Calculated properties

| Formula | Space group | Case | Functional | Remark | Result |
|---|---|---|---|---|---|
| RuPt7 | Fm-3m | neutral vacant Pt site | r²SCAN | - | net magnetic moment of the vacancy supercell relative to the pristine supercell 2.05 μ_B |
| CuZn2InS4 | I-4 | - | r²SCAN | - | theoretical density 4.46 g/cm3; signed distance to the hull of all other phases (positive above) 4 meV per atom; atomisation energy per atom 3.43 eV per atom |
| Sc3GaO6 | Ia-3 | - | GGA-PBEsol | - | average surface energy γ_avg of the Wulff particle 0.95 J/m^2; largest {hkl} Wulff area fraction 100 %; particle flatness (Wulff model) 1; particle elongation (Gibbs–Wulff construction) 1; Wulff crystal sphericity 0.85; nanoparticle formation energy (size 5 nm) -3.081 eV per atom |
| rhombohedral Bi | R-3m | no spin | r2SCAN+rVV10 | - | E_f 0.00 eV per atom |
| 2H-SiC | P63mc | - | r2SCAN+rVV10 | or more | closest approach in energy of the next band to the lowest conduction band in the vicinity of the CBM 5.00 eV; vertical energy gap from the conduction band edge to the next band up 5.00 eV |
| Ga2AsSe | P4/mmm | - | r2SCAN+rVV10 | - | net magnetic moment μ 0.00 μB per atom |
| SrCa4Pd2Sb | I4/mcm | no spin | r²SCAN | - | V/N 28.7 Å³/atom |
| GaAl3Sb4 | P-43m | - | r²SCAN | - | net magnetic moment μ 0.00 μB per atom |
| rhombohedral ErOF | - | - | r²SCAN | 4f moments left out | net magnetic moment μ 0.00 μB per atom |
| Gd3InO6 | R-3 | (21-31) face | r²SCAN | - | surface energy per unit area 1.25 J/m^2 |
| La2WO4(TeO3)2 | C2/c | - | HSE | - | calculated direct band gap 4.81 eV |
| Pt3Sn2 | Cmcm | - | r²SCAN | - | mean formation energy of a set of vacancies 0.94 eV |
| Hg2ZnS3 | Cmc21 | (1 0 0) face | RPBE | - | RPBE adsorption energy of H 0.87 eV |
| cryolite-type K3ErF6 | P21/c | - | r²SCAN | - | V/N 18.2 Å³/atom |
| Mg4ZnSe5 | R3m | - | DD-r2SCANH with spin-orbit coupling | - | calculated energy gap 3.68 eV |
| La5BiAs4 | R-3m | - | r2SCAN+rVV10 | - | E_f -1.71 eV per atom |
| rhombohedral BiFeO3 | R3c | - | HSE | - | E_f -1.42 eV per atom |
| FeIr5 | Cmmm | (130) surface | r²SCAN | - | electron work function 4.96 eV |
| La2MgNiO6 | R-3 | - | HSE | - | calculated energy gap 2.70 eV |
| Ba2N | R-3m | (0001) face | r2SCAN+rVV10 | - | electron work function 3.18 eV |
| Al2GeTe | I-42d | - | r2SCAN+rVV10 | - | V/N 26.5 Å³/atom |
| BaAs2P | C2/m | (1 1 0) face | r²SCAN | - | surface energy per unit area 0.44 J/m^2 |
| Ga27As26N | P1 | C on Ga's site | the study of a defect in HSE06 (with r2SCAN's lattice and size correction) | - | acceptor transition level of the defect above the valence band maximum (HSE06) 1.01 eV; HSE06 depth of the defect's deepest level from the nearer band edge 0.05 eV |
| chalcopyrite MgSnAs2 | - | against: GaAs | G0W0 from r2SCAN | - | one-shot GW band gap 1.36 eV |